Relaxed structures from a DFT study of these cases:
- dicarbonyl(cyclopentadienyl)cobalt adsorbed on a full inhibitor layer of acetylacetone (enol) (bound by Hacac → C5H7O2* + ½ H2; 2.7 per nm²) on bare Cu(111)
- the reaction CoCp(CO)2 → Co(C5H5)(CO)* + CO* (CoCp(CO)2 = dicarbonyl(cyclopentadienyl)cobalt) at a full inhibitor layer of acetylacetone (enol) (bound by Hacac → C5H7O2* + ½ H2; 2.7 per nm²) on bare Cu(111)
- the reaction [C5H7O2]* + CoCp(CO)2 → [C5H7O2]Co(C5H5)(CO)* + CO (CoCp(CO)2 = dicarbonyl(cyclopentadienyl)cobalt) at a full inhibitor layer of acetylacetone (enol) (bound by Hacac → C5H7O2* + ½ H2; 2.7 per nm²) on bare Cu(111)
- dicarbonyl(cyclopentadienyl)cobalt adsorbed on a full inhibitor layer of acetylacetone (enol) (bound by Hacac → C5H7O2* + ½ H2; 2.7 per nm²), less one molecule per cell, on bare Cu(111)
- the reaction CoCp(CO)2 → Co(C5H5)(CO)* + CO* (CoCp(CO)2 = dicarbonyl(cyclopentadienyl)cobalt) at a full inhibitor layer of acetylacetone (enol) (bound by Hacac → C5H7O2* + ½ H2; 2.7 per nm²), less one molecule per cell, on bare Cu(111)

They can include metastable forms and reference structures, such as a clean host or a free molecule. Learned potentials proposed many of the starting structures, and made any amorphous part.

A slab (C22CoCu108H26O8), relaxed in r2SCAN+rVV10 with the first 54 atoms held:
165
Lattice="13.0813 0 0 -6.5407 11.3288 0 0 0 25" pbc="T T F"
Cu 2.907 0 6
Cu 7.267 0 6
Cu 11.628 0 6
Cu 0.727 1.259 6
Cu 5.087 1.259 6
Cu 9.448 1.259 6
Cu -1.454 2.518 6
Cu 2.907 2.518 6
Cu 7.267 2.518 6
Cu 0.727 3.776 6
Cu 5.087 3.776 6
Cu 9.448 3.776 6
Cu -1.454 5.035 6
Cu 2.907 5.035 6
Cu 7.267 5.035 6
Cu -3.634 6.294 6
Cu 0.727 6.294 6
Cu 5.087 6.294 6
Cu -1.454 7.553 6
Cu 2.907 7.553 6
Cu 7.267 7.553 6
Cu -3.634 8.811 6
Cu 0.727 8.811 6
Cu 5.087 8.811 6
Cu -5.814 10.07 6
Cu -1.453 10.07 6
Cu 2.907 10.07 6
Cu 1.454 0 8.056
Cu 5.814 0 8.056
Cu 10.174 0 8.056
Cu -0.727 1.259 8.056
Cu 3.634 1.259 8.056
Cu 7.994 1.259 8.056
Cu 1.454 2.518 8.056
Cu 5.814 2.518 8.056
Cu 10.174 2.518 8.056
Cu -0.727 3.776 8.056
Cu 3.634 3.776 8.056
Cu 7.994 3.776 8.056
Cu -2.907 5.035 8.056
Cu 1.454 5.035 8.056
Cu 5.814 5.035 8.056
Cu -0.727 6.294 8.056
Cu 3.634 6.294 8.056
Cu 7.994 6.294 8.056
Cu -2.907 7.553 8.056
Cu 1.454 7.553 8.056
Cu 5.814 7.553 8.056
Cu -5.087 8.811 8.056
Cu -0.727 8.811 8.056
Cu 3.634 8.811 8.056
Cu -2.907 10.07 8.056
Cu 1.454 10.07 8.056
Cu 5.814 10.07 8.056
Cu 10.901 1.23 10.082
Cu 6.54 1.263 10.096
Cu 0.008 2.485 10.086
Cu 4.331 2.512 10.131
Cu 8.704 2.51 10.113
Cu 2.184 3.752 10.083
Cu 6.537 3.754 10.13
Cu 10.879 3.775 10.09
Cu -0.004 5.048 10.099
Cu 4.353 5.02 10.07
Cu 8.689 5.016 10.119
Cu -2.196 6.286 10.122
Cu 2.153 6.289 10.104
Cu 6.536 6.281 10.126
Cu -0.011 7.538 10.098
Cu 4.346 7.513 10.099
Cu 8.712 7.543 10.125
Cu -2.189 8.789 10.124
Cu 2.182 8.797 10.069
Cu 6.535 8.799 10.078
Cu -4.354 10.057 10.103
Cu -0.006 10.052 10.07
Cu 4.375 10.071 10.097
Cu -2.181 11.297 10.109
Cu 2.174 11.313 10.068
Cu 6.541 11.326 10.143
Cu 2.175 1.233 10.171
Cu 11.6 2.497 12.047
Cu 0.716 3.783 12.034
Cu 5.103 1.24 12.094
Cu 9.451 1.208 12.089
Cu 9.45 3.706 12.146
Cu -1.452 4.961 12.115
Cu 2.862 5.045 12.087
Cu 9.432 6.289 12.123
Cu 7.189 7.534 12.149
Cu 0.791 8.828 12.093
Cu 5.025 8.781 12.087
Cu 2.911 10.063 12.09
Cu 7.257 10.051 12.072
Cu 0.743 11.309 12.067
Cu 0.716 1.247 12.219
Cu 2.922 2.536 12.225
Cu 7.254 2.471 12.221
Cu 5.044 3.753 12.172
Cu 7.182 5.028 12.217
Cu 0.742 6.332 12.249
Cu 5.024 6.289 12.2
Cu -1.451 7.534 12.197
Cu 2.896 7.549 12.151
Cu -3.574 8.778 12.157
Cu -1.366 10.012 12.156
Cu -3.582 11.282 12.164
Cu 5.044 11.282 12.212
C 5.601 5.009 13.599
O 8.872 5.069 13.703
O 7.903 8.844 13.677
O 12.612 0.537 13.921
O 1.79 2.14 13.925
C -0.663 6.356 13.907
O -3.2 10.821 14.076
O 7.727 2.474 14.173
Co -0.005 7.915 14.164
O -1.147 5.312 14.276
H 1.984 10.01 14.577
H 1.786 4.757 14.709
H -0.618 10.699 14.708
H 10.166 1.211 14.767
O 5.634 4.997 14.775
H 5.491 8.761 14.787
C 12.274 1.264 14.923
C 1.21 2.729 14.903
H -3.576 7.142 14.898
C 7.56 9.18 14.887
C 8.893 5.095 14.999
C 1.2 9.429 15.044
C -0.179 9.798 15.114
C -3.738 10.899 15.216
H 6.459 7.409 15.339
C -0.015 2.299 15.435
C 7.887 2.829 15.37
C 6.348 8.494 15.422
C 10.931 0.981 15.522
C 1.879 3.95 15.452
H 3.827 1.383 15.64
H 2.949 3.77 15.58
C 9.396 6.353 15.643
C -4.84 10.123 15.641
C 1.366 8.185 15.709
H 4.304 11.241 15.74
C 8.47 4.044 15.796
H 2.29 7.636 15.809
C -0.869 8.78 15.826
H -1.929 8.758 16.032
H -2.703 6.168 16.084
C 3.428 0.531 16.192
H 7.802 0.869 16.212
C 0.086 7.783 16.194
H 6.312 1.786 16.337
H -0.421 2.867 16.261
H 10.733 1.566 16.418
C 7.4 1.863 16.418
H 1.433 4.287 16.387
H 8.725 6.682 16.439
H 6.133 8.768 16.454
H -5.217 10.314 16.637
H 4.263 0.034 16.696
H -0.127 6.868 16.727
H 8.532 4.203 16.865
H 2.722 0.868 16.951
H 7.66 2.165 17.432

A slab (C15Cu108H21O6), relaxed in r2SCAN+rVV10 with the first 54 atoms held:
150
Lattice="13.0813 0 0 -6.5407 11.3288 0 0 0 25" pbc="T T F"
Cu 2.907 0 6
Cu 7.267 0 6
Cu 11.628 0 6
Cu 0.727 1.259 6
Cu 5.087 1.259 6
Cu 9.448 1.259 6
Cu -1.454 2.518 6
Cu 2.907 2.518 6
Cu 7.267 2.518 6
Cu 0.727 3.776 6
Cu 5.087 3.776 6
Cu 9.448 3.776 6
Cu -1.454 5.035 6
Cu 2.907 5.035 6
Cu 7.267 5.035 6
Cu -3.634 6.294 6
Cu 0.727 6.294 6
Cu 5.087 6.294 6
Cu -1.454 7.553 6
Cu 2.907 7.553 6
Cu 7.267 7.553 6
Cu -3.634 8.811 6
Cu 0.727 8.811 6
Cu 5.087 8.811 6
Cu -5.814 10.07 6
Cu -1.453 10.07 6
Cu 2.907 10.07 6
Cu 1.454 0 8.056
Cu 5.814 0 8.056
Cu 10.174 0 8.056
Cu -0.727 1.259 8.056
Cu 3.634 1.259 8.056
Cu 7.994 1.259 8.056
Cu 1.454 2.518 8.056
Cu 5.814 2.518 8.056
Cu 10.174 2.518 8.056
Cu -0.727 3.776 8.056
Cu 3.634 3.776 8.056
Cu 7.994 3.776 8.056
Cu -2.907 5.035 8.056
Cu 1.454 5.035 8.056
Cu 5.814 5.035 8.056
Cu -0.727 6.294 8.056
Cu 3.634 6.294 8.056
Cu 7.994 6.294 8.056
Cu -2.907 7.553 8.056
Cu 1.454 7.553 8.056
Cu 5.814 7.553 8.056
Cu -5.087 8.811 8.056
Cu -0.727 8.811 8.056
Cu 3.634 8.811 8.056
Cu -2.907 10.07 8.056
Cu 1.454 10.07 8.056
Cu 5.814 10.07 8.056
Cu 13.074 -0.001 10.135
Cu 2.166 1.243 10.138
Cu 10.902 1.24 10.102
Cu 6.551 1.258 10.102
Cu 0.006 2.494 10.105
Cu 4.332 2.499 10.107
Cu 8.701 2.503 10.094
Cu 2.175 3.754 10.107
Cu 6.541 3.764 10.125
Cu 10.898 3.772 10.064
Cu -0.003 5.034 10.07
Cu 4.346 5.02 10.078
Cu 8.7 5.029 10.125
Cu -2.208 6.283 10.108
Cu 2.172 6.284 10.088
Cu 6.541 6.262 10.146
Cu 0.001 7.542 10.08
Cu 4.346 7.534 10.076
Cu 8.709 7.541 10.144
Cu -2.191 8.804 10.123
Cu 2.179 8.799 10.089
Cu 6.523 8.791 10.079
Cu -4.367 10.048 10.09
Cu -0.011 10.056 10.109
Cu 4.362 10.082 10.115
Cu -2.177 11.307 10.085
Cu 2.177 11.31 10.081
Cu 9.438 1.225 12.111
Cu 5.111 1.259 12.08
Cu 11.609 2.53 12.088
Cu 9.493 3.718 12.066
Cu 0.7 3.805 12.094
Cu 5.027 3.777 12.1
Cu -1.429 5.01 12.113
Cu 2.877 5.04 12.13
Cu 0.726 6.282 12.135
Cu 5.017 6.266 12.124
Cu -1.403 7.515 12.109
Cu 2.876 7.532 12.142
Cu 7.144 7.497 12.145
Cu 0.74 8.784 12.142
Cu 4.999 8.777 12.092
Cu 2.875 10.046 12.14
Cu 7.233 10.051 12.063
Cu -3.616 11.318 12.075
Cu 0.748 11.308 12.133
Cu 0.71 1.264 12.203
Cu 2.917 2.535 12.221
Cu 7.26 2.47 12.19
Cu 7.249 5.009 12.24
Cu -3.587 6.251 12.184
Cu -3.584 8.744 12.157
Cu -1.363 10.061 12.182
Cu 5.026 11.297 12.222
O 7.842 8.781 13.621
O -2.924 10.173 13.702
O 12.716 0.409 13.918
O 2.031 1.783 13.942
O 7.215 3.684 13.922
O 8.804 6.008 14.049
H 7.757 1.279 14.901
H 10.41 1.417 14.931
H 2.279 4.306 14.942
H -1.681 5.895 14.874
C 7.795 8.993 14.892
C -3.21 10.343 14.945
C -0.594 1.07 14.991
C 1.557 2.323 15.002
C 7.87 3.399 14.989
C 9.351 5.406 15.027
H 5.718 8.702 15.142
H 4.367 0.826 15.197
H 6.697 7.284 15.467
C 11.126 0.908 15.592
C 0.324 1.962 15.561
C 7.533 2.079 15.618
H 3.415 3.164 15.632
C 2.357 3.435 15.606
C 8.869 4.195 15.554
C -2.493 6.025 15.604
C 6.651 8.368 15.611
C -4.332 9.77 15.552
H 4.303 11.182 15.603
H -2.638 7.101 15.722
H -1.259 10.736 15.68
C -2.253 11.192 15.713
H 6.458 2.037 15.806
H 9.365 3.805 16.434
H 8.077 1.901 16.544
H 0.02 2.473 16.465
H -2.192 5.574 16.548
H 11.05 1.336 16.591
H 2.011 3.715 16.6
H -4.471 9.942 16.611
H 3.984 0.019 16.747
H 6.64 8.603 16.673
